{"formula": "Hg2Li2PSb", "sg": "R3m", "xc": "DFT (PBEsol)", "second-order elastic constant C33 [GPa]": 91.49, "second-order elastic constant C44 [GPa]": 23.53, "isotropic Poisson ratio (VRH)": 0.299, "speed of sound (longitudinal, polycrystalline) [km/s]": 3.302, "aggregate shear-wave velocity V_S [km/s]": 1.767, "Debye temperature Θ_D from the average sound velocity [K]": 211.7}
{"formula": "InRuBa2O6", "sg": "Fm-3m", "case": "+1.5% biaxial strain in the (111) plane", "xc": "HSE06 hybrid DFT", "remark": "not the ground state", "lowest zone-center optical phonon frequency (negative if imaginary) [cm⁻¹]": 53.81}
{"formula": "Zn2SSe", "sg": "P-4m2", "xc": "HSE06 hybrid DFT", "computed E_g^dir [eV]": 2.779}
{"formula": "Na2GeN2", "sg": "I4/mmm", "xc": "DFT (PBEsol)", "remark": "without LO-TO splitting", "highest optical phonon frequency at Γ [cm⁻¹]": 956}